Simulation summary

* Ge3N4 in #220: r2SCAN+rVV10 calculated minimum direct energy gap 2.38 eV
* Tl2Hg2ZnS4 in C2/c: DFT-HSE06 calculated minimum direct energy gap 2.42 eV